Simulation summary

## CaMn2NSi2 [I4/mmm, tetragonal]
HSE06 results
remark: not the ground state; doubtful
formation energy: -0.3 eV/atom

## CdP2 [P-3m1, trigonal]
SOGGA results
remark: doubtful: it includes the strain energy of another functional's geometry
formation energy: 0.1 eV/atom

## PbSi3Sn6 [R3m, rhombohedral]
PBEsol results
formation energy: 0.2 eV/atom

## GaAl3BAs5 [R3m]
r2SCAN+SOC results
remark: doubtful: it includes the strain energy of another functional's geometry
formation energy: -0.4 eV/atom

## La6MoSe12 [R-3, rhombohedral]
r2SCAN results
formation energy: -1.8 eV/atom

## BiS2SbTe [Cm, monoclinic]
HSE06+D3(BJ) results
formation energy: -0.3 eV/atom

## Br6CdInV [P312, trigonal]
PBEsol results
formation energy: -0.9 eV/atom

## PbSe4Sr3 [P4/mmm, tetragonal]
HSE06 results
remark: doubtful: it includes the strain energy of another functional's geometry
formation energy: -1.8 eV/atom

## HfFe4Pd [F-43m]
HSE06 results
formation energy: -0.2 eV/atom

## Mg4NiRh [I422, tetragonal]
LDA results
formation energy: -0.3 eV/atom

## Pb2S2Se4Te [C2, monoclinic]
r2SCAN+rVV10 results
formation energy: -0.2 eV/atom

## CNTaV [P-6m2, hexagonal]
BEEF-vdW results
formation energy: -0.6 eV/atom

## Si4TaTi3 [Pm, monoclinic]
SevenNet-l3i5 (machine-learned potential) results
formation energy: -0.7 eV/atom

## As2BaCaSr [Cmc21, orthorhombic]
optB88-vdW results
remark: doubtful: it includes the strain energy of another functional's geometry
formation energy: -1.3 eV/atom

## N2TiZr [P-6m2, hexagonal]
BLYP results
remark: doubtful: it includes the strain energy of another functional's geometry
formation energy: -1.7 eV/atom

## Ni5V [P4/mmm, tetragonal]
MACE-MPA-0 (machine-learned potential) results
formation energy: -0.1 eV/atom

## AlGa2InO6 [R-3, rhombohedral]
r2SCAN+D3(BJ)-ATM results
formation energy: -2.3 eV/atom

## F4GaTl [P4/mmm, tetragonal]
HSE06 results
formation energy: -2.5 eV/atom

## KHfF5 [Immm]
SG4 results
remark: doubtful: it includes the strain energy of another functional's geometry
formation energy: -3.5 eV/atom

## As2CaLaPd2 [P-3m1, trigonal]
OFR2 results
remark: doubtful: it includes the strain energy of another functional's geometry
formation energy: -1.2 eV/atom

## CaSnS2 [P4/nmm], started as P21/m
PET-OMat-S (machine-learned potential) results
formation energy: -1.3 eV/atom

## LiNaO4Se [I-4, tetragonal]
PBEsol results
formation energy: -1.4 eV/atom

## InIr2Sc [P4/mmm, tetragonal]
rMS-RPBEl results
formation energy: -0.6 eV/atom

## CuHfSn [P-6m2, hexagonal]
optB88-vdW results
formation energy: -0.2 eV/atom

## CaO3Sr2 [P-3m1, trigonal]
r2SCAN results
formation energy: -3.1 eV/atom

## EuGa3La2 [P4/mmm, tetragonal]
HSE06 results
formation energy: -0.6 eV/atom

## Sr3SeTe2 [P-3m1]
LDA results
formation energy: -1.9 eV/atom

## FeGeLa3 [P4mm, tetragonal]
PET-OMat-S (machine-learned potential) results
formation energy: -0.2 eV/atom

## AgGaSrZn [R3m, rhombohedral]
WC results
remark: doubtful: it includes the strain energy of another functional's geometry
formation energy: -0.3 eV/atom

## Ni2AlSi [Fm-3m]
TM results
formation energy: -0.6 eV/atom

## CFeY2Zn [P4/mmm, tetragonal]
AM05 results
formation energy: -0.4 eV/atom

## AgCu3O2 [P2, monoclinic]
PBEsol+D3 results
remark: doubtful: it includes the strain energy of another functional's geometry
formation energy: -0.3 eV/atom